Calculated properties

| Formula | Space group | System | Method | Remark | Result | measured |
|---|---|---|---|---|---|---|
| tetragonal Nb5Mo | P4/mmm, No. 123 | - | vdW-DF-cx | - | density of electronic states g(E) within roughly 0.4 eV on either side of the Fermi level 1.211 states/eV per atom | - |
| Ag3Sb | Pmmn | - | r2SCAN | - | density of electronic states g(E) within roughly 0.4 eV on either side of the Fermi level 0.203 states/eV per atom | - |
| tetragonal TbMn2Si2 | I4/mmm, No. 139 | - | PBEsol | not the ground state | density of electronic states g(E) within roughly 0.4 eV on either side of the Fermi level 1.761 states/eV per atom; spin polarisation of the electronic states near the Fermi level -69.40 %; maximum spin magnetic moment on a single atom 5.931 Bohr magnetons | ordered moment 9 μB (for Tb) |
| rhombohedral Mo2Si5C7 | R3m, No. 160 | point defect P_Si (site 4 of 5), doped with 20% phosphorus | rVV10 | - | density of electronic states g(E) within roughly 0.4 eV on either side of the Fermi level 0.281 states/eV per atom | - |
| orthorhombic NpPd5Al2 | Fmmm, No. 69 | point defect v_Pd× (12-fold site), supercell of 32 atoms | PBEsol | - | density of electronic states g(E) within roughly 0.4 eV on either side of the Fermi level 1.109 states/eV per atom; total magnetization of the cell 0.000 Bohr magnetons; maximum spin magnetic moment on a single atom 3.349 Bohr magnetons | - |
| tetragonal CaHf2Ir2 | I4/mmm, No. 139 | point defect Zr_Hf, 1/10 substitution | PBEsol | - | density of electronic states g(E) within roughly 0.4 eV on either side of the Fermi level 0.597 states/eV per atom | - |
| tetragonal SrMgZnGa2 | I-4m2, No. 119 | point defect Al_Ga, doped with 25% aluminum | MS2 | - | density of electronic states g(E) within roughly 0.4 eV on either side of the Fermi level 0.425 states/eV per atom | - |
| InSnSb | P63mc | Mg substituting for In, 12.5% Mg | HSE06 | - | density of electronic states g(E) within roughly 0.4 eV on either side of the Fermi level 0.316 states/eV per atom | - |
| orthorhombic Sr5Pd2Sn | Fmmm, No. 69 | point defect v_Sr× (3-fold site), supercell of 32 atoms | HISS | - | density of electronic states g(E) within roughly 0.4 eV on either side of the Fermi level 0.437 states/eV per atom | - |
| ScZrSi | P4/nmm | - | PBEsol | - | density of electronic states g(E) within roughly 0.4 eV on either side of the Fermi level 0.809 states/eV per atom | - |
| 4Ha-tantalum diselenide | - | - | LDA (VWN) | - | density of electronic states g(E) within roughly 0.4 eV on either side of the Fermi level 0.682 states/eV per atom | - |
| orthorhombic Ca6Zn5Sn | Immm, No. 71 | - | rVV10 | - | density of electronic states g(E) within roughly 0.4 eV on either side of the Fermi level 0.568 states/eV per atom | - |
| Zr2RuRh | Amm2 | - | optPBE-vdW | - | density of electronic states g(E) within roughly 0.4 eV on either side of the Fermi level 0.535 states/eV per atom | - |
| monoclinic Co2Hf3Si4 | C2/m, No. 12 | - | r2SCAN | - | density of electronic states g(E) within roughly 0.4 eV on either side of the Fermi level 0.523 states/eV per atom | - |
| tetragonal Hf2Cu2Ga | P4/mbm, No. 127 | point defect Li_Ga, 1/6 substitution | HSE06 | - | density of electronic states g(E) within roughly 0.4 eV on either side of the Fermi level 0.481 states/eV per atom | - |
| CrSnO2 | R-3m | neutral Sn vacancy, 28-atom cell | SCAN | - | density of electronic states g(E) within roughly 0.4 eV on either side of the Fermi level 0.132 states/eV per atom; spin polarisation of the electronic states near the Fermi level 29.15 %; total magnetization of the cell 20.89 Bohr magnetons; maximum spin magnetic moment on a single atom 2.872 Bohr magnetons | - |
| V3Cu2 | I4/mmm | - | BEEF-vdW | - | density of electronic states g(E) within roughly 0.4 eV on either side of the Fermi level 0.828 states/eV per atom | - |
| rhombohedral Zr2Ti4NbN7 | R-3m, No. 166 | - | PBEsol | - | density of electronic states g(E) within roughly 0.4 eV on either side of the Fermi level 0.392 states/eV per atom; G_Hill 180.3 GPa; aggregate Young's modulus Y (VRH) 448.2 GPa; stiffness matrix element C11 513.4 GPa; stiffness matrix element C12 151.3 GPa; stiffness matrix element C13 200.7 GPa | - |
| rhombohedral Pt3NiCuAl3 | R3, No. 146 | point defect Pt_Al×, supercell of 32 atoms | r2SCAN | - | density of electronic states g(E) within roughly 0.4 eV on either side of the Fermi level 0.388 states/eV per atom | - |
| hexagonal ordered ScTe0.5Se0.5 | P6_3/mmc, No. 194 | point defect I_Te, 1/8 substitution | OFR2 | - | density of electronic states g(E) within roughly 0.4 eV on either side of the Fermi level 0.518 states/eV per atom | - |
| tetragonal ScZr3Pd12 | P4/mmm, No. 123 | point defect v_Zr× (site 2 of 2), supercell of 32 atoms | r2SCAN | - | density of electronic states g(E) within roughly 0.4 eV on either side of the Fermi level 0.494 states/eV per atom | - |
| orthorhombic AuAg4Ga | Amm2, No. 38 | point defect Ge_Ga, 1/6 substitution | BEEF-vdW | - | density of electronic states g(E) within roughly 0.4 eV on either side of the Fermi level 0.278 states/eV per atom | - |
| tetragonal Nb2MoGa2 | P4/mbm, No. 127 | point defect H_i×, supercell of 30 atoms | HSE12 | - | density of electronic states g(E) within roughly 0.4 eV on either side of the Fermi level 0.300 states/eV per atom | - |
| hexagonal MoAl5 | P6_322, No. 182 | point defect Ir_Al (site 2 of 3), 1/40 substitution | r2SCAN | - | density of electronic states g(E) within roughly 0.4 eV on either side of the Fermi level 0.272 states/eV per atom | - |
| tetragonal FeCoHfSi2 | I-4m2, No. 119 | point defect Mn_Co, 1/5 substitution | r2SCAN | - | density of electronic states g(E) within roughly 0.4 eV on either side of the Fermi level 0.465 states/eV per atom; spin polarisation of the electronic states near the Fermi level -6.51 %; total magnetization of the cell 2.857 Bohr magnetons; maximum spin magnetic moment on a single atom 2.643 Bohr magnetons | - |
| Zr4NbC2N3 | R3m | - | MVS | - | density of electronic states g(E) within roughly 0.4 eV on either side of the Fermi level 0.259 states/eV per atom | - |
| hexagonal Zr3Nb3Sn2Pb | P-62m, No. 189 | - | r2SCAN | - | density of electronic states g(E) within roughly 0.4 eV on either side of the Fermi level 0.949 states/eV per atom | - |
| hexagonal Sc10As3Se3 | P-62m, No. 189 | point defect v_Se×, supercell of 32 atoms | HSE06 | - | density of electronic states g(E) within roughly 0.4 eV on either side of the Fermi level 0.608 states/eV per atom | - |
| Pt2Si3 | P63/mmc | Re substituting for Pt, 25% Re | HSE03 | - | density of electronic states g(E) within roughly 0.4 eV on either side of the Fermi level 0.339 states/eV per atom | - |
| Y5Ni2Sn | Fmmm | neutral Sn vacancy, 32-atom cell | LDA | - | density of electronic states g(E) within roughly 0.4 eV on either side of the Fermi level 1.084 states/eV per atom | - |
| beta-tungsten | - | point defect Pb_W (12-fold site), 1/32 substitution | GAM | - | density of electronic states g(E) within roughly 0.4 eV on either side of the Fermi level 0.535 states/eV per atom | - |
| tetragonal VRu4Ge3 | I4/mmm, No. 139 | point defect Va_Ru×, supercell of 32 atoms | r2SCAN | - | density of electronic states g(E) within roughly 0.4 eV on either side of the Fermi level 0.368 states/eV per atom; spin polarisation of the electronic states near the Fermi level 24.43 %; total magnetization of the cell 1.409 Bohr magnetons; maximum spin magnetic moment on a single atom 0.779 Bohr magnetons | - |